Computed values

Q: What does HSE give for a film with its surfaces parallel to the (100) planes of intermetallic Fe₂Pt₂Ni₅ (ca. 12 Å thick, in the ordered crystal's own setting, outermost Ni sites occupied by Co)?
A: The D(E) averaged from about 0.2 eV below to about 0.2 eV above E_F is 0.324 states/eV per atom, the spin polarization around the Fermi energy is -26.03 % and the highest spin moment of any atom is 3.319 μB.

Q: What does r²SCAN give for the (010) surface of NbVSb4 in Cm (7.2 Å film)?
A: The D(E) averaged from about 0.2 eV below to about 0.2 eV above E_F is 0.566 states/eV per atom.

Q: What does GGA-PBEsol give for the (110) face of orthorhombic intermetallic CePdIn₄ in Cmcm (4.4 Å slab)?
A: The D(E) averaged from about 0.2 eV below to about 0.2 eV above E_F is 2.706 states/eV per atom and the highest spin moment of any atom is 0.838 μB.

Q: What does HSE03 give for the (001) face of monoclinic V₂NiSi₂ (vanadium nickel silicide) in C2/m (7.6 Å slab)?
A: The D(E) averaged from about 0.2 eV below to about 0.2 eV above E_F is 0.439 states/eV per atom.

Q: What does r²SCAN give for the (101̄0) face of trigonal intermetallic ZrNiAuAl in P3̄m1 (14.7 Å slab)?
A: The D(E) averaged from about 0.2 eV below to about 0.2 eV above E_F is 0.588 states/eV per atom.

Q: What does GGA-PBEsol give for orthorhombic intermetallic TaPd₃ in Pmmn?
A: The D(E) averaged from about 0.2 eV below to about 0.2 eV above E_F is 0.521 states/eV per atom, the G_H is 82.64 GPa, the Hill-averaged Young's modulus is 222.0 GPa, the ν_H is 0.343, the longitudinal sound speed in the polycrystalline material is 4.995 km s⁻¹ and the transverse wave speed c_T in a polycrystalline solid is 2.439 km s⁻¹.

Task: estimate the TASK result for orthorhombic VW₂Si₆ (vanadium tungsten silicide) in C222.
Answer: D(E) averaged from about 0.2 eV below to about 0.2 eV above E_F 0.243 states/eV per atom

Task: estimate the HSE12 result for the (101̄0) face of trigonal NbTi₂C₃ (niobium titanium carbide) in P3̄m1 (10.7 Å slab).
Answer: D(E) averaged from about 0.2 eV below to about 0.2 eV above E_F 0.147 states/eV per atom